When 1,3-CHD_ads → cyclo[CH2CHCHCHCHCH]_ads + H_ads on the (111) facet of Cu (chd: 1,3-cyclohexadiene) is calculated with rev-vdW-DF2, the transition-state C–H bond length for the bond being broken is 1.58 Å, the imaginary frequency of the transition state (magnitude, rigid slab) is 1042 cm⁻¹, the Q_ads^TS (Bader, net) is -0.29 e and the zero-point energy contribution to the forward activation barrier is -0.18 eV.